Computed values

1. the gas-phase protolysis Ga(CH3)3 + CH3SH → Ga(CH3S)(CH3)2 + CH4: transition-state theory with Eckart tunneling on PBE0-D3(BJ)//ωB97X-D3(BJ) (remark: the same calculation in ωB97M-V missed its lab check on rates) log₁₀ of the rate coefficient in cm³ molecule⁻¹ s⁻¹ at 100 °C in the high-pressure limit -18.0, log₁₀ of the rate coefficient in cm³ molecule⁻¹ s⁻¹ at 200 °C in the high-pressure limit -17.2, log₁₀ of the rate coefficient in cm³ molecule⁻¹ s⁻¹ at 300 °C in the high-pressure limit -16.6, log₁₀ of the rate coefficient in cm³ molecule⁻¹ s⁻¹ at 400 °C in the high-pressure limit -16.2
2. OH-terminated α-cristobalite SiO<sub>2</sub>(101) with 4.9 single Si-OH groups per nm², band of the Mo-O stretch of O bonded to Mo and Si (mixed with the Si-O stretch of O bonded to Mo and Si; one mode per cell) at the reacting site before the step O-MoCl4* + SiH4 → O-MoHCl3* + SiH3Cl (earlier: MoCl5 binds at O-H and loses Cl as HCl), computational cell 1.6 nm² in area: rev-vdW-DF2 (remark: not checked against measurements) IR band intensity per simulation cell (electric field along the surface normal) 480 km/mol
3. aqueous cleavage of the Si-C bond of Si(OH)2F-CH2SiH3 (a cluster model of SiC or SiCO) by HF with H3O⁺, 1 M pre-complexed etchant, +3 explicit H2O, associative route: PBE0-D3(BJ)/SMD//B3LYP-D4 (remark: this method missed its lab check) ΔG of the reactant complex vs. separated reactants (25 °C) 22.5 kJ/mol, ΔG‡(TS1) vs. separated reactants (Si–F formation + H transfer, 25 °C) 57.9 kJ/mol, Gibbs free energy of the intermediate (adduct) relative to the separated reactants at 25 °C 41.3 kJ/mol, G<sub>rel</sub>(TS2) at 25 °C (Si–C bond rupture and H transfer, separated reactants = 0) 152.1 kJ/mol, relative free energy of the product complex (PC) at 25 °C, with the sum of the isolated reactants set to zero -61.1 kJ/mol
4. amorphous In-Zn oxide (In:Zn = 1:1), In atom (with a share of the trapped electrons; neighbours O at 2.08, 2.14, 2.31 and 2.39 Å; nearest metal Zn at 2.51 Å; 3.5 Å from the defect) at interstitial H (charge -1; as a hydroxyl; nearest metals Zn at 2.5 Å, In at 2.6 Å, In at 2.8 Å, Zn at 2.8 Å and In at 3.5 Å): r2SCAN meta-GGA (remark: not checked against measurements; a learned potential made the glass; it may ionize in a larger cell; metals trap two of the electrons, and in HSE06 such forms are almost never as stable as charge +1; includes a lasting rearrangement of the glass; without the cell's charged background, about 0.2 eV higher per unit of positive charge; with the core hole its sign may differ) initial-state In 1s core-level shift (CLS) from the mean In binding energy in the defect-free film 0.09 eV, initial-state chemical shift of the In 1s XPS binding energy from the same atom's defect-free value 0.05 eV